Computed values

Si• dangling bond, back-bonded to O, O and Ge, near the SiO₂/Ge(001) interface, 1.1 Å into the amorphous SiO2 from interface 2, total charge 0, reaction: Si• + NH3 → Si-NH2 + H by HSE06 (remark: one path at one site in one model; the bonds that change differ from those named; the released atom ends up bonded, not free; an end point may not be fully relaxed; more than one step, with one saddle converged; not checked against measurements) => TS energy referenced to the separated reactants, neutral dangling bond and gas-phase NH₃ 0.37 eV